Simulation summary

We ran DD-RSH-CAM on a germanium atom occupying an arsenic lattice site in α-diarsenic tritelluride (4i Wyckoff site, 6 Te neighbours, mean distance 2.87 Å) and found that its nearest-neighbour Ge–Te distance, charge state +1 is 2.58 Å, its magnitude of the Ge displacement from its lattice site for defect charge +1 is 0.93 Å, its nearest-neighbour Ge–Te distance, charge state 0 is 2.77 Å, its magnitude of the Ge displacement from its lattice site for defect charge 0 is 0.02 Å, its nearest-neighbour Ge–Te distance, charge state -1 is 2.82 Å and its magnitude of the Ge displacement from its lattice site for defect charge -1 is 0.08 Å.